Formula, Space group, System, Method, Remark, Result, lab value
rhombohedral ordered Cd0.5Zn0.5S0.75Te0.25, R3m, -, DFT-PBEsol, -, bulk modulus 59 GPa, -
YPd2Al, P63/mmc, +1.12% shear strain between [11-20] and [1-100], HSE03, -, N(E) within ~0.2 eV of E_F 0.484 states/eV per atom; strain energy 0.123 meV/atom; shearing stress (τ) 0.261 GPa, -
tetragonal AuGa5Te8, P-42m, -, TM, doubtful: it includes the strain energy of another functional's geometry, formation enthalpy -0.24 eV atom⁻¹, -
orthorhombic PtZn2Al, Pmmn, -, SG4, -, formation enthalpy -0.48 eV atom⁻¹, -
NiSi, Pmmn, -, MN12-SX, -, calculated bandgap 0.00 eV, "NiSi (Pnma): band gap = 0 eV (metallic, no gap)"
trigonal Ga3PAsSb, P3m1, -, PET-MAD-S 1.6 (machine-learned potential), -, cell volume per atom 23.9 Å³/atom, -
tetragonal Rb5NaSOTe, P4mm, -, DFT (LDA), -, reciprocal of the direction-averaged inverse hole effective mass 1.707 m_e; mixing energy relative to Rb5NaO2Te and Rb5NaS2Te in the P4/mmm structure 4.213 meV/atom, -
orthorhombic NbPd2Zn, Fmmm, lattice fixed to that of VPd2Zn, MACE-MPA-0 (machine-learned potential), -, maximum phonon frequency at Γ (simulation cell) 256.1 cm-1, -
Mg2PbS3, P-3m1, -, DFT-r2SCAN, without LO-TO splitting, highest Γ-point phonon frequency 351 cm-1, -
fergusonite LuNbO4, C2/c, +1.6% uniaxial strain along [100], SCAN+rVV10, -, calculated bandgap 4.14 eV, -
rhombohedral Ca2CN2O, R-3m, -, DFT-r2SCAN, -, calculated smallest direct gap 4.395 eV, -
Na2Li2SnO4, C2/m, -, DFT-PBEsol, doubtful, reciprocal of the direction-averaged inverse hole effective mass 1.642 m_e, -